Relaxed structures from a DFT study of EtSH adsorbed on hydroxylated monoclinic ZrO2(001), with 7.5 bridging OH per nm²

They can include metastable forms and reference structures, such as a clean host or a free molecule. Learned potentials proposed many of the starting structures, and made any amorphous part.

A slab (C2H22O72SZr32), relaxed in r2SCAN+rVV10 with the first 36 atoms held:
129
Lattice="10.2553 0 0 0 10.4642 0 0 0 33" pbc="T T F"
H 3.344 1.965 5.001
H 8.471 1.965 5.001
H 3.344 7.197 5
H 8.47 7.197 5.002
O 3.894 1.322 5.456
O 9.021 1.323 5.457
O 3.893 6.554 5.456
O 9.021 6.554 5.457
H 0.603 0.282 5.557
H 5.73 0.278 5.562
H 0.602 5.511 5.561
H 5.73 5.51 5.561
O 4.349 3.903 5.783
O 9.478 3.904 5.783
O 4.349 9.136 5.783
O 9.477 9.136 5.783
O 1.222 0.825 6.076
O 6.349 0.824 6.078
O 1.222 6.057 6.077
O 6.349 6.056 6.077
Zr 3.026 5.014 6.702
Zr 8.153 5.014 6.702
Zr 3.026 10.246 6.702
Zr 8.154 10.246 6.702
Zr 5.121 2.435 6.93
Zr 10.249 2.435 6.93
Zr 5.122 7.667 6.93
Zr 10.249 7.667 6.93
O 1.74 3.493 7.247
O 6.868 3.492 7.246
O 1.74 8.725 7.247
O 6.868 8.724 7.247
O 3.649 1.244 8.036
O 8.777 1.244 8.037
O 3.649 6.476 8.036
O 8.777 6.476 8.037
O 4.068 3.925 8.337
O 9.197 3.925 8.337
O 4.068 9.157 8.341
O 9.2 9.157 8.337
O 0.862 1.638 8.846
O 5.985 1.644 8.848
O 0.86 6.872 8.845
O 5.987 6.874 8.847
Zr 2.497 2.8 9.241
Zr 7.625 2.798 9.238
Zr 2.494 8.035 9.243
Zr 7.626 8.033 9.238
Zr 4.758 0.224 9.676
Zr 9.892 0.221 9.679
Zr 4.757 5.455 9.675
Zr 9.885 5.455 9.674
O 1.31 4.28 9.994
O 6.439 4.282 9.989
O 1.318 9.517 10.002
O 6.448 9.528 9.978
O 3.185 1.337 10.634
O 8.317 1.335 10.629
O 3.185 6.571 10.629
O 8.315 6.568 10.625
O 3.657 3.876 10.919
O 8.784 3.877 10.919
O 3.662 9.114 10.931
O 8.793 9.108 10.917
O 0.402 0.923 11.578
O 5.525 0.918 11.572
O 5.519 6.146 11.568
O 0.403 6.16 11.563
Zr 2.092 4.992 11.874
Zr 7.215 4.99 11.87
Zr 2.105 10.231 11.895
Zr 7.218 10.219 11.868
Zr 4.341 2.418 12.316
Zr 9.465 2.42 12.311
Zr 4.344 7.656 12.312
Zr 9.487 7.657 12.306
O 6.037 8.737 12.637
O 0.861 3.563 12.69
O 5.999 3.553 12.687
O 0.897 8.778 12.685
O 2.766 1.305 13.242
O 7.878 1.292 13.223
O 2.764 6.531 13.226
O 7.912 6.521 13.215
O 3.203 3.986 13.493
O 8.331 3.978 13.5
O 3.235 9.228 13.535
O 8.353 9.21 13.494
O 5.058 1.784 14.328
O 10.167 1.783 14.329
O 5.086 6.985 14.32
O 10.21 7 14.334
Zr 1.698 2.785 14.607
Zr 6.836 2.785 14.61
Zr 1.725 8.023 14.616
Zr 6.862 7.987 14.577
Zr 8.919 0.217 14.849
Zr 3.805 5.447 14.849
Zr 3.802 0.25 14.93
Zr 8.943 5.443 14.851
O 5.673 9.643 15.287
O 0.512 4.437 15.442
O 5.645 4.437 15.424
O 0.496 9.674 15.401
O 2.318 1.278 15.777
O 7.565 1.302 15.793
O 2.48 6.548 15.791
O 7.605 6.533 15.783
H 6.264 10.248 15.772
H 1.119 10.323 15.797
H 1.14 5.023 15.907
H 6.267 5.028 15.89
O 2.972 3.871 16.06
O 8.095 3.878 16.079
O 2.944 9.115 16.115
O 8.077 9.115 16.085
H 8.668 3.226 16.492
H 3.479 8.433 16.531
H 8.65 8.457 16.488
H 3.536 3.284 16.575
S 4.595 1.198 17.561
H 5.573 8.806 17.698
H 6.797 0.502 17.931
H 3.515 0.642 18.131
C 5.887 0.318 18.506
C 5.617 9.3 18.668
H 6.425 8.839 19.24
H 4.679 9.12 19.199
H 5.982 0.821 19.469

A slab (C2H22O72SZr32), relaxed in r2SCAN+rVV10 with the first 36 atoms held:
129
Lattice="10.2553 0 0 0 10.4642 0 0 0 33" pbc="T T F"
H 3.344 1.965 5.001
H 8.471 1.965 5.001
H 3.344 7.197 5
H 8.47 7.197 5.002
O 3.894 1.322 5.456
O 9.021 1.323 5.457
O 3.893 6.554 5.456
O 9.021 6.554 5.457
H 0.603 0.282 5.557
H 5.73 0.278 5.562
H 0.602 5.511 5.561
H 5.73 5.51 5.561
O 4.349 3.903 5.783
O 9.478 3.904 5.783
O 4.349 9.136 5.783
O 9.477 9.136 5.783
O 1.222 0.825 6.076
O 6.349 0.824 6.078
O 1.222 6.057 6.077
O 6.349 6.056 6.077
Zr 3.026 5.014 6.702
Zr 8.153 5.014 6.702
Zr 3.026 10.246 6.702
Zr 8.154 10.246 6.702
Zr 5.121 2.435 6.93
Zr 10.249 2.435 6.93
Zr 5.122 7.667 6.93
Zr 10.249 7.667 6.93
O 1.74 3.493 7.247
O 6.868 3.492 7.246
O 1.74 8.725 7.247
O 6.868 8.724 7.247
O 3.649 1.244 8.036
O 8.777 1.244 8.037
O 3.649 6.476 8.036
O 8.777 6.476 8.037
O 4.067 3.925 8.342
O 9.199 3.925 8.338
O 4.069 9.156 8.337
O 9.197 9.157 8.337
O 0.861 1.639 8.844
O 5.988 1.64 8.845
O 0.862 6.87 8.846
O 5.986 6.873 8.846
Zr 2.493 2.803 9.243
Zr 7.625 2.8 9.238
Zr 2.497 8.033 9.24
Zr 7.625 8.03 9.238
Zr 4.757 0.224 9.674
Zr 9.885 0.223 9.674
Zr 4.758 5.456 9.676
Zr 9.893 5.453 9.679
O 1.317 4.283 10.004
O 6.446 4.291 9.982
O 1.31 9.512 9.994
O 6.438 9.513 9.99
O 3.184 1.339 10.63
O 8.316 1.337 10.624
O 3.186 6.569 10.634
O 8.318 6.567 10.63
O 3.661 3.882 10.934
O 8.793 3.877 10.919
O 3.657 9.11 10.918
O 8.783 9.109 10.918
O 0.403 0.929 11.563
O 5.523 0.921 11.562
O 0.405 6.156 11.575
O 5.527 6.155 11.568
Zr 2.107 4.999 11.896
Zr 7.216 4.986 11.87
Zr 2.091 10.225 11.875
Zr 7.216 10.224 11.868
Zr 4.342 2.421 12.315
Zr 9.488 2.428 12.307
Zr 9.465 7.649 12.309
Zr 4.344 7.654 12.314
O 6.027 3.516 12.649
O 0.898 3.549 12.69
O 0.86 8.793 12.688
O 5.999 8.792 12.688
O 2.761 1.299 13.228
O 7.915 1.289 13.213
O 2.772 6.539 13.24
O 7.875 6.523 13.224
O 3.235 3.997 13.544
O 8.349 3.977 13.497
O 3.202 9.217 13.493
O 8.334 9.21 13.5
O 5.09 1.735 14.31
O 10.213 1.771 14.336
O 5.066 7.013 14.324
O 10.167 7.009 14.32
Zr 1.723 2.799 14.622
Zr 6.86 2.752 14.578
Zr 1.695 8.011 14.602
Zr 6.843 8.02 14.607
Zr 8.944 0.214 14.849
Zr 3.803 0.21 14.851
Zr 8.914 5.449 14.854
Zr 3.804 5.49 14.931
O 5.65 4.374 15.318
O 0.491 4.442 15.41
O 0.508 9.664 15.437
O 5.638 9.659 15.434
O 2.493 1.329 15.795
O 7.605 1.3 15.782
H 1.117 5.104 15.784
O 2.3 6.492 15.768
O 7.584 6.553 15.799
H 6.23 4.925 15.87
H 1.135 10.234 15.92
H 6.261 10.248 15.899
O 2.95 3.896 16.132
O 8.065 3.884 16.085
O 2.958 9.096 16.056
O 8.094 9.12 16.082
H 3.503 3.189 16.477
H 8.628 3.231 16.509
H 8.665 8.462 16.486
H 3.494 8.511 16.602
S 4.71 6.548 17.509
H 6.041 6.401 17.666
H 5.182 3.651 17.862
H 3.141 5.063 18.397
C 4.139 5.333 18.745
C 5.046 4.121 18.836
H 6.035 4.396 19.208
H 4.618 3.387 19.522
H 4.053 5.845 19.703

A slab (C2H22O72SZr32), relaxed in r2SCAN+rVV10 with the first 36 atoms held:
129
Lattice="10.2553 0 0 0 10.4642 0 0 0 33" pbc="T T F"
H 3.344 1.965 5.001
H 8.471 1.965 5.001
H 3.344 7.197 5
H 8.47 7.197 5.002
O 3.894 1.322 5.456
O 9.021 1.323 5.457
O 3.893 6.554 5.456
O 9.021 6.554 5.457
H 0.603 0.282 5.557
H 5.73 0.278 5.562
H 0.602 5.511 5.561
H 5.73 5.51 5.561
O 4.349 3.903 5.783
O 9.478 3.904 5.783
O 4.349 9.136 5.783
O 9.477 9.136 5.783
O 1.222 0.825 6.076
O 6.349 0.824 6.078
O 1.222 6.057 6.077
O 6.349 6.056 6.077
Zr 3.026 5.014 6.702
Zr 8.153 5.014 6.702
Zr 3.026 10.246 6.702
Zr 8.154 10.246 6.702
Zr 5.121 2.435 6.93
Zr 10.249 2.435 6.93
Zr 5.122 7.667 6.93
Zr 10.249 7.667 6.93
O 1.74 3.493 7.247
O 6.868 3.492 7.246
O 1.74 8.725 7.247
O 6.868 8.724 7.247
O 3.649 1.244 8.036
O 8.777 1.244 8.037
O 3.649 6.476 8.036
O 8.777 6.476 8.037
O 4.067 3.925 8.341
O 9.199 3.925 8.338
O 4.069 9.157 8.337
O 9.197 9.157 8.337
O 0.86 1.639 8.845
O 5.988 1.641 8.846
O 0.862 6.871 8.847
O 5.986 6.874 8.846
Zr 2.494 2.802 9.243
Zr 7.625 2.8 9.239
Zr 2.497 8.033 9.241
Zr 7.625 8.03 9.238
Zr 4.757 0.224 9.675
Zr 9.885 0.223 9.674
Zr 4.758 5.456 9.675
Zr 9.892 5.453 9.679
O 1.317 4.284 10.003
O 6.446 4.291 9.982
O 1.31 9.513 9.994
O 6.439 9.514 9.991
O 3.185 1.339 10.629
O 8.315 1.337 10.626
O 3.185 6.569 10.633
O 8.318 6.568 10.628
O 3.662 3.881 10.932
O 8.793 3.876 10.92
O 3.657 9.11 10.918
O 8.784 9.11 10.919
O 0.403 0.928 11.565
O 5.522 0.92 11.566
O 0.403 6.155 11.578
O 5.527 6.154 11.567
Zr 2.104 4.998 11.895
Zr 7.217 4.986 11.87
Zr 2.093 10.225 11.874
Zr 7.215 10.224 11.87
Zr 4.344 2.424 12.315
Zr 9.486 2.426 12.308
Zr 4.343 7.652 12.313
Zr 9.465 7.652 12.309
O 0.897 3.547 12.689
O 6.03 3.516 12.653
O 0.863 8.793 12.688
O 5.999 8.79 12.688
O 2.766 1.299 13.227
O 7.911 1.291 13.216
O 2.768 6.538 13.239
O 7.88 6.523 13.219
O 3.235 3.995 13.538
O 8.35 3.977 13.498
O 3.204 9.218 13.492
O 8.332 9.21 13.5
O 5.087 1.748 14.322
O 10.21 1.77 14.337
O 5.064 7.01 14.317
O 10.167 7.014 14.329
Zr 1.727 2.792 14.621
Zr 6.857 2.758 14.588
Zr 1.699 8.014 14.603
Zr 6.838 8.015 14.608
Zr 8.941 0.214 14.849
Zr 8.921 5.446 14.849
Zr 3.807 0.209 14.852
Zr 3.807 5.484 14.925
O 5.662 4.401 15.325
O 0.501 4.443 15.405
O 0.509 9.665 15.437
O 5.648 9.664 15.432
O 2.484 1.315 15.791
O 7.599 1.295 15.784
H 6.256 5.016 15.795
H 1.125 5.098 15.792
O 2.316 6.5 15.772
O 7.565 6.53 15.784
H 1.137 10.244 15.909
H 6.271 10.265 15.885
O 2.954 3.883 16.12
O 8.084 3.88 16.087
O 2.967 9.096 16.054
O 8.105 9.105 16.083
H 8.717 8.458 16.445
H 3.52 3.203 16.497
H 8.659 3.225 16.493
H 3.494 8.513 16.61
S 4.542 6.469 17.583
H 6.541 5.157 17.867
H 3.577 5.665 18.052
H 7.165 7.587 18.184
C 5.976 5.818 18.523
C 6.84 6.963 19.017
H 5.571 5.232 19.347
H 7.731 6.565 19.507
H 6.3 7.59 19.729

A slab (C2H22O72SZr32), relaxed in r2SCAN+rVV10 with the first 36 atoms held:
129
Lattice="10.2553 0 0 0 10.4642 0 0 0 33" pbc="T T F"
H 3.344 1.965 5.001
H 8.471 1.965 5.001
H 3.344 7.197 5
H 8.47 7.197 5.002
O 3.894 1.322 5.456
O 9.021 1.323 5.457
O 3.893 6.554 5.456
O 9.021 6.554 5.457
H 0.603 0.282 5.557
H 5.73 0.278 5.562
H 0.602 5.511 5.561
H 5.73 5.51 5.561
O 4.349 3.903 5.783
O 9.478 3.904 5.783
O 4.349 9.136 5.783
O 9.477 9.136 5.783
O 1.222 0.825 6.076
O 6.349 0.824 6.078
O 1.222 6.057 6.077
O 6.349 6.056 6.077
Zr 3.026 5.014 6.702
Zr 8.153 5.014 6.702
Zr 3.026 10.246 6.702
Zr 8.154 10.246 6.702
Zr 5.121 2.435 6.93
Zr 10.249 2.435 6.93
Zr 5.122 7.667 6.93
Zr 10.249 7.667 6.93
O 1.74 3.493 7.247
O 6.868 3.492 7.246
O 1.74 8.725 7.247
O 6.868 8.724 7.247
O 3.649 1.244 8.036
O 8.777 1.244 8.037
O 3.649 6.476 8.036
O 8.777 6.476 8.037
O 4.072 3.925 8.338
O 9.194 3.925 8.342
O 4.069 9.157 8.337
O 9.196 9.156 8.337
O 0.861 1.639 8.844
O 5.988 1.64 8.845
O 0.859 6.873 8.846
O 5.989 6.87 8.846
Zr 2.497 2.8 9.238
Zr 7.621 2.803 9.244
Zr 2.497 8.03 9.238
Zr 7.624 8.033 9.241
Zr 4.757 0.223 9.674
Zr 9.884 0.224 9.674
Zr 4.765 5.453 9.679
Zr 9.886 5.457 9.676
O 1.317 4.29 9.983
O 6.444 4.284 10.003
O 1.31 9.513 9.99
O 6.437 9.513 9.994
O 3.188 1.337 10.624
O 8.312 1.339 10.63
O 3.19 6.567 10.629
O 8.313 6.569 10.634
O 3.664 3.877 10.92
O 8.789 3.882 10.934
O 3.655 9.11 10.918
O 8.784 9.11 10.919
O 0.396 0.923 11.561
O 5.53 0.929 11.564
O 0.4 6.156 11.567
O 5.532 6.157 11.575
Zr 2.088 4.986 11.871
Zr 7.233 5 11.896
Zr 2.088 10.225 11.868
Zr 7.218 10.225 11.875
Zr 4.36 2.428 12.307
Zr 9.469 2.421 12.315
Zr 4.337 7.649 12.309
Zr 9.471 7.654 12.314
O 0.897 3.519 12.652
O 6.024 3.55 12.69
O 0.869 8.794 12.689
O 5.987 8.794 12.688
O 2.786 1.289 13.213
O 7.888 1.299 13.228
O 2.747 6.524 13.224
O 7.898 6.539 13.24
O 3.22 3.977 13.498
O 8.362 3.997 13.544
O 3.205 9.21 13.5
O 8.329 9.217 13.493
O 10.217 1.735 14.31
O 5.084 1.772 14.336
O 5.039 7.009 14.32
O 10.194 7.011 14.323
Zr 1.731 2.753 14.579
Zr 6.849 2.8 14.622
Zr 1.715 8.02 14.607
Zr 6.822 8.011 14.602
Zr 3.815 0.215 14.85
Zr 8.929 0.211 14.851
Zr 3.785 5.45 14.855
Zr 8.931 5.489 14.931
O 0.518 4.37 15.327
O 5.617 4.443 15.41
O 0.508 9.658 15.435
O 5.635 9.665 15.437
O 2.477 1.302 15.783
O 7.62 1.331 15.795
H 6.244 5.104 15.785
O 7.43 6.493 15.77
O 2.456 6.556 15.8
H 1.097 4.915 15.885
H 1.131 10.246 15.902
H 6.261 10.234 15.92
O 2.935 3.886 16.087
O 8.075 3.897 16.133
O 2.964 9.122 16.083
O 8.084 9.098 16.056
H 3.498 3.233 16.511
H 8.629 3.189 16.476
H 3.533 8.463 16.487
H 8.627 8.514 16.597
S 9.829 6.564 17.506
H 0.898 6.395 17.699
H 10.246 3.675 17.927
H 8.21 5.127 18.379
C 9.203 5.386 18.749
C 10.085 4.161 18.889
H 0.81 4.425 19.292
H 9.622 3.443 19.569
H 9.099 5.919 19.694
